Computed values

* BaYPt2Zn2 (space group P-3m1): r2SCAN total DOS at the Fermi energy calculated with SOC 0.56 per eV per atom
* Zn$_{3}$Pt$_{2}$Rh (space group P4/mmm, no. 123): r2SCAN total DOS at the Fermi energy calculated with SOC 0.20 per eV per atom, E$_{coh}$ (SOC) 3.88 eV atom⁻¹
* PtCuSe$_{4}$ (space group P2/m, no. 10): r2SCAN total DOS at the Fermi energy calculated with SOC 0.42 per eV per atom
* AuAg$_{2}$Ba$_{8}$N (space group P2/m, no. 10): r2SCAN total DOS at the Fermi energy calculated with SOC 0.76 per eV per atom
* Zn$_{8}$Pt$_{4}$Mg (space group I4/mmm, no. 139): r2SCAN total DOS at the Fermi energy calculated with SOC 0.31 per eV per atom, E$_{coh}$ (SOC) 3.05 eV atom⁻¹
* TlCu2MnTe4 (space group I-42m): r2SCAN+rVV10 total DOS at the Fermi energy calculated with SOC 0.32 per eV per atom
* Pd$_{4}$Sr$_{2}$SbAs$_{3}$ (space group P-4m2, no. 115): r2SCAN total DOS at the Fermi energy calculated with SOC 0.46 per eV per atom
* Ta$_{4}$CaS$_{8}$ (space group P6$_{3}$/mmc, no. 194): r2SCAN total DOS at the Fermi energy calculated with SOC 0.29 per eV per atom, E$_{coh}$ (SOC) 5.74 eV atom⁻¹